{"formula": "In2Mg2Ca3", "case": "film, in (001) orientation,, about 10 Å thick (on the ordered crystal's own axes), with Li for the outermost Ca", "xc": "HSE06", "workfunction [eV]": 3.41}
{"formula": "Pt5RhAg3", "sg": "Fmm2", "xc": "PBEsol", "computed energy gap [eV]": 0.00}
{"formula": "FeInBi2O6", "sg": "R3", "case": "neutral missing oxygen atom (4-fold site), 30-atom cell", "xc": "WC", "total spin magnetic moment of the cell [μ_B]": 15, "maximum local spin moment [μ_B]": 3.931}
{"formula": "Ga6Te5Se", "case": "gallium-site mercury (site 2 of 6) in a sheet, 1 in 18", "xc": "HSE06", "remark": "doubtful", "electron affinity χ [eV]": 4.83}
{"formula": "V2NiF12", "sg": "P-1", "xc": "HSE06", "maximum local spin moment [μ_B]": 1.794}
{"formula": "Cu3Ca2Ge", "sg": "P6_3/mmc", "xc": "PET-MAD-S 1.6 (machine-learned potential)", "volume [Å³/atom]": 17.4}
{"formula": "AlBiO3", "sg": "P4mm", "case": "bismuth-site antimony, 1 in 8", "xc": "PET-OMat-S (machine-learned potential)", "substitution energy [eV]": 0.12}
{"formula": "ZnCaBaNSb", "sg": "P2_1/m", "xc": "HSE06", "volume [Å³/atom]": 25.3}